Computed values

PBEsol on r2SCAN geometries predicts that Zn_Ru in a-Ru50Ta50 (mean value over the sites sampled) (remark: the same calculation in r2SCAN missed its lab check; a learned potential made the glass; only 2 sites gave a value; sites were chosen for an easy hop of the host's atom) has an excess activation energy of vacancy-mediated hopping over Ru's own (hop barrier difference less vacancy binding) of -0.05 eV.

r²SCAN predicts that Au on Ru's site in amorphous Ru50Ti50 (mean over sites) (remark: this method missed its lab check; a learned potential made the glass; some hops end in hardly any well; some hops differ from the host atom's; sites were chosen for an easy hop of the host's atom) has an excess activation energy of vacancy-mediated hopping over Ru's own (hop barrier difference less vacancy binding) of -0.46 eV.

RPBE on r2SCAN geometries gives Zn_Ru in a-Ru80P20 (mean value over the sites sampled) (remark: the same calculation in r2SCAN missed its lab check; a learned potential made the glass; sites were chosen for an easy hop of the host's atom) an excess activation energy of vacancy-mediated hopping over Ru's own (hop barrier difference less vacancy binding) of -0.88 eV.